Calculated properties

Compound, Symmetry, System, Theory, Remark, Result
BaAu2, P6/mmm, "(11-20) surface, 4.8 Å film", DFT (r2SCAN), doubtful, average DOS within approximately ±0.2 eV of the Fermi level 0.289 states/eV per atom
ruthenium nickel germanide RuNiGe2, No. 4, "(100) slab, thickness t = 4.7 Å", DFT-PBE, -, work function 4.6 eV
cesium rubidium tungsten oxide CsRbW4O12, No. 216, -, DFT-PBE, -, average DOS within approximately ±0.4 eV of the Fermi level 0.506 states/eV per atom
γ-indium monoselenide, -, "atomically thin sheet, 1 layer thick", PBE+D3(BJ), -, mean nearest-neighbor separation 2.663 Å; vertical height h between the lowest and highest atoms 5.390 Å; unit-cell edge length a 4.027 Å